Computed values

Ba2TiSnS6 (R-3) by hybrid DFT (HSE06) (remark: doubtful: the cell and its end members may not have kept one structure) => energy of mixing from BaSnS3 and BaTiS3 in the R-3c structure 25.76 meV/atom